Crystal; Space group; Functional; E_form [eV per atom]
TiIrZn3; P21/m; r2SCAN; -0.4
Rb2PaI6; Fm-3m; r2SCAN+rVV10; -1.4
Sc2Pt2Zn; Immm; r2SCAN; -1.1
TiNbNi14; P4/mmm; r2SCAN; -0.1
Ta2PtSe4S2; C2/m; r2SCAN+rVV10; -0.9
KH2SCl; Pmma; r2SCAN+rVV10; -1.0
Cs2RbLaBr6; P21/c; r2SCAN+rVV10; -2.1
Y2Ni3IrGe4; P-4m2; r2SCAN; -0.8
CaLaAsS; R3m; r2SCAN+rVV10; -2.1
RaCa2MgSi2O8; P-3; r2SCAN; -3.2
K2Yb2BiP; P4mm; r2SCAN+rVV10; -0.9
Li4Y3ScTe8; R-3m; r2SCAN+rVV10; -1.5
TaV3Mo8; Cmmm; r2SCAN; -0.1
CoPd3Pt4; I4/mmm; r2SCAN; -0.1
La3Y5Se8; R-3m; r2SCAN+rVV10; -2.1
Mg3Ni3MnO8; R-3m; r2SCAN+U; -2.1
Ca2ScTcO6; P2_1/c; r2SCAN; -2.9
Mo4Fe2Si5; Ibam; r2SCAN; -0.3
ScRh2Sb2; Pmmn; r2SCAN; -0.7
Y4ScRu5; P4/mmm; r2SCAN; -0.3
Sr8Cu2Au; C2/m; r2SCAN; -0.1
K4InBr4Cl; I4/m; r2SCAN+rVV10; -1.8
TlFe2AuCl8; P-1; r2SCAN+U+rVV10; -0.9
Cs2Li2TiTe4; C222; r2SCAN+rVV10; -1.2